Ta at the Σ13 (510)[001] symmetric tilt grain boundary in bcc Mo, substituting for Mo 2.2 Å from the boundary plane, one solute atom per 0.76 nm² | r2SCAN (remark: this method missed its lab check) | segregation energy from substitutional solution in bulk molybdenum (negative when the solute is bound): 0.08 eV